MoC, (11-20) film, about 7 Å thick, with P for the outermost C by GGA-PBE -> electronic DOS in a window of about ±0.2 eV centered on the Fermi energy 0.551 states/eV per atom
MoGeSi [I4mm] by optB88-vdW -> electronic DOS in a window of about ±0.2 eV centered on the Fermi energy 0.147 states/eV per atom
WPtNi [Imm2], (100) surface, 4.1 Å film by GGA-PBE -> electronic DOS in a window of about ±0.2 eV centered on the Fermi energy 1.047 states/eV per atom
HfNbO4(001) surface [I41/a], film 10.4 angstroms in thickness by WC -> electronic DOS in a window of about ±0.2 eV centered on the Fermi energy 0.558 states/eV per atom
TiNbCu2(110) surface [P4mm], film 8.8 angstroms in thickness by r²SCAN -> electronic DOS in a window of about ±0.2 eV centered on the Fermi energy 0.826 states/eV per atom
CsCl-type MgRh(110) surface [Pm-3m], film 6.6 angstroms in thickness by LDA -> electronic DOS in a window of about ±0.2 eV centered on the Fermi energy 0.978 states/eV per atom
InAl2P3 [P3m1] by rVV10 -> electronic DOS in a window of about ±0.2 eV centered on the Fermi energy 0.366 states/eV per atom
CoNiSi4 [P4/mmm], (101) surface, 9.3 Å film by GGA-PBE -> electronic DOS in a window of about ±0.2 eV centered on the Fermi energy 0.231 states/eV per atom
LaNi2Si(11-20) surface [R-3m], film 8.0 angstroms in thickness by r²SCAN -> electronic DOS in a window of about ±0.2 eV centered on the Fermi energy 0.767 states/eV per atom
Si2CGe [R3m] by revPBE -> electronic DOS in a window of about ±0.2 eV centered on the Fermi energy 0.234 states/eV per atom, mean carrier speed at the Fermi energy 8.192 10⁵ m/s
CoNiAl2 [P4/mmm], (110) surface, 9.9 Å film by LDA -> electronic DOS in a window of about ±0.2 eV centered on the Fermi energy 0.556 states/eV per atom
CuSbS2(100) surface [Pmn21], film 3.9 angstroms in thickness by GGA-PBE (remark: doubtful) -> electronic DOS in a window of about ±0.2 eV centered on the Fermi energy 0.086 states/eV per atom
MnP-type NiSi(100) surface, film 5.1 angstroms in thickness by GGA-PBE -> electronic DOS in a window of about ±0.2 eV centered on the Fermi energy 0.734 states/eV per atom
PdNiGe2(010) surface [Pmn21], film 5.6 angstroms in thickness by GGA-PBEsol -> electronic DOS in a window of about ±0.2 eV centered on the Fermi energy 0.656 states/eV per atom
Mo3Ag2 [C2/m] by GGA-PBEsol -> electronic DOS in a window of about ±0.2 eV centered on the Fermi energy 0.615 states/eV per atom
ordered W0.2Mo0.8(100) surface [C2/m], film 19.4 angstroms in thickness by BLYP -> electronic DOS in a window of about ±0.2 eV centered on the Fermi energy 0.718 states/eV per atom
epsilon-Au3In(100) surface, film 7.1 angstroms in thickness by GGA-PBE -> electronic DOS in a window of about ±0.2 eV centered on the Fermi energy 0.389 states/eV per atom
hexagonal close-packed Mg(0001) surface, film 15.4 angstroms in thickness by rSCAN (remark: doubtful: the k-mesh, or the interpolation on it, may be too coarse) -> electronic DOS in a window of about ±0.2 eV centered on the Fermi energy 0.416 states/eV per atom
MnPt3, (111)-oriented film, ~9 Å thick by GGA-PBEsol -> electronic DOS in a window of about ±0.2 eV centered on the Fermi energy 0.989 states/eV per atom, spin polarization near EF 4.82 %, maximum local spin moment 3.916 μ_B
RhPt(10-10) surface [R-3m], film 3.9 angstroms in thickness by GGA-PBE -> electronic DOS in a window of about ±0.2 eV centered on the Fermi energy 1.915 states/eV per atom
ordered PtS0.5Se1.5 [Pm] by LDA -> electronic DOS in a window of about ±0.2 eV centered on the Fermi energy 0.203 states/eV per atom
Pd7Ga3(010) surface [C2/m], film 8.2 angstroms in thickness by r²SCAN -> electronic DOS in a window of about ±0.2 eV centered on the Fermi energy 0.400 states/eV per atom
MgZr(11-20) surface [R-3m], film 10.6 angstroms in thickness by WC -> electronic DOS in a window of about ±0.2 eV centered on the Fermi energy 0.993 states/eV per atom
HfTiS2Se2 [Pm], sheet, 2 layers by LDA (remark: doubtful) -> electronic DOS in a window of about ±0.2 eV centered on the Fermi energy 0.109 states/eV per atom
Zr2NbN3 [Immm] by GGA-PBEsol -> electronic DOS in a window of about ±0.2 eV centered on the Fermi energy 0.348 states/eV per atom
ZrTi2N3 [Immm], (001) surface, 13.9 Å film by GGA-PBE -> electronic DOS in a window of about ±0.2 eV centered on the Fermi energy 0.395 states/eV per atom
TiMoS4 [Cm], freestanding sheet, 2L by GGA-PBEsol -> electronic DOS in a window of about ±0.2 eV centered on the Fermi energy 0.547 states/eV per atom
CoNiAs2(11-20) surface [P-3m1], film 5.4 angstroms in thickness by GGA-PBEsol -> electronic DOS in a window of about ±0.2 eV centered on the Fermi energy 0.805 states/eV per atom
TaMoS4 [Cm], sheet, 2 layers by PBE+D3(BJ) -> electronic DOS in a window of about ±0.2 eV centered on the Fermi energy 0.473 states/eV per atom
PbSnBi2(11-20) surface [P3m1], film 5.1 angstroms in thickness by GGA-PBE (remark: doubtful) -> electronic DOS in a window of about ±0.2 eV centered on the Fermi energy 0.337 states/eV per atom
PtCuGaAs [P3m1], (11-20) surface, 3.8 Å film by GGA-PBE -> electronic DOS in a window of about ±0.2 eV centered on the Fermi energy 0.534 states/eV per atom
IrPd2NiSi2(11-20) surface [P3m1], film 5.9 angstroms in thickness by GGA-PBEsol -> electronic DOS in a window of about ±0.2 eV centered on the Fermi energy 0.504 states/eV per atom